Simulation summary

r²SCAN + a Boltzmann size-effect model gives MgAg2Zn [Fm-3m] ((111) top surface, current in that plane and perpendicular to [10-1], single crystal with fully diffuse surfaces) (remark: not checked against measurements; its bulk resistivity comes from a calculation that missed its lab check) a thin-film resistivity at 295 K and 5 nm thickness of 13.9 μΩ·cm, a thin-film resistivity at 295 K and 10 nm thickness of 9.46 μΩ·cm and a thin-film resistivity at 295 K and 20 nm thickness of 7.02 μΩ·cm.
r²SCAN + a Boltzmann size-effect model gives CsCl-type AlSc (single-crystalline, specularity parameter p = 0, average over crystal orientations) (remark: not checked against measurements; its bulk resistivity comes from a calculation that missed its lab check) a thin-film resistivity at 295 K and 5 nm thickness of 32.3 μΩ·cm, a thin-film resistivity at 295 K and 10 nm thickness of 23.7 μΩ·cm, a thin-film resistivity at 295 K and 20 nm thickness of 19.0 μΩ·cm and a thin-film resistivity at 295 K and 50 nm thickness of 16.1 μΩ·cm.